Calculated properties

| formula | space group | case | functional | remark | result |
|---|---|---|---|---|---|
| sinoite (Si$_{2}$N$_{2}$O) | - | N antisite on the O site, charge 0, spin 1/2, about Cs symmetry, nucleus: N with 3 Si at 1.72 Å, 2.65 Å from the atom with the most spin, mean of 2 alike | r2SCAN on HSE06 geometries | - | quadrupole coupling eQVzz/h of ¹⁴N -1.75 MHz; net spin on the atom (in its Voronoi cell) 0.061 electrons |
| InGaZnO$_{4}$ | P2/m | complex formed by a N-for-O substitution and a Ga antisite on the Zn site, chemically ordered cations, lowest-energy relaxed structure in each charge state | DFT-r2SCAN | not checked against measurements | relaxation volume (charge 0) -0.6 Å³; slope of the formation energy with tensile biaxial strain in the (001) plane (charge 0) 38 meV/%; slope of the formation energy with tensile strain under uniaxial stress along [100] (charge 0) 13 meV/% |
| gas-phase reaction BiH2(OMe) → BiH3 + HCHO | - | - | CCSD(T)//PBE0-D3(BJ) | not checked against measurements | activation enthalpy at 298 K (one step) 217.5 kJ/mol |
| intermediate of the gas-phase reaction Hf(N(CH3)2)4 + cyclo[NHSiH2NHSiH2] → Hf(NHSiH2NHSiH2N(CH3)2)(N(CH3)2)3 | - | singlet, with both the old and the new bonds; second reactant: a molecular model of a silazane ring of two Si; surface modeled: silicon nitride | ωB97X-D3(BJ) | - | Hf-Si distance (additional bond between the two reactants) 2.85 Å; Hf-Si Mayer bond order (additional bond between the two reactants) 0.20; Hf-H distance (additional bond between the two reactants) 2.37 Å; Hf-H Mayer bond order (additional bond between the two reactants) 0.17; total Hirshfeld charge on the first reactant's atoms 0.06 e |
| gaseous RhCp(NMe3)⁺ | - | doublet, cation of: (cyclopentadienyl)(trimethylamine)rhodium | ωB97X-D3(BJ) | - | zero-point energy 5.682 eV |
| α-cristobalite SiO2(101) with 4.9 single silanols per nm² | - | band of the symmetric N-C stretch of CH3 bonded to N (mixed with the rock of CH3 bonded to N; 2 modes per cell) at the reacting site after the step O-H* + HfCp(NMe2)3 → O-Hf(C5H5)(NMe2)2* + HNMe2, 1.6 nm² cell | rev-vdW-DF2 | not checked against measurements; the product may have lower forms | infrared intensity (per cell, field normal to the surface) 27 km/mol |
| clean Ru(0001) surface | - | C atom (bonded to H, C and N, and to Ru of the surface; one of 2 alike) of intact adsorbed 1,3-dimethylimidazol-2-ylidene, surface coverage 0.99 nm⁻² | r2SCAN ΔSCF on r2SCAN+rVV10 geometries | its lab check passed, but had no case like this | core-level C 1s binding energy (from the Fermi level, calibrated to one measured line) 285.25 eV |
| F at a Σ = 13 (510)[001] symmetric tilt GB in body-centred cubic Mo | - | most stable interstitial site, solute coverage of 1 atom per 0.76 nm² | DFT-r2SCAN | this method missed its lab check | segregation energy from a substitutional site in bulk Mo (negative if bound) -2.95 eV |